compound	symmetry	functional	τe at 2 eV (G₀W₀) [fs]	inelastic mean free path (IMFP) of 2 eV electrons from G₀W₀ [nm]	inelastic mean free path (IMFP) of 5 eV electrons from G₀W₀ [nm]	τh at 2 eV (G₀W₀) [fs]	hole λ_inel (2 eV, G₀W₀) [nm]
RaSe3Ta	P63/mmc, no. 194	G₀W₀@r2SCAN	4.2	1.5	1.3	5.3	1.9
CdI2-type HfTe2	-	G₀W₀@r2SCAN	5.0	1.58	1.7	7.2	3.4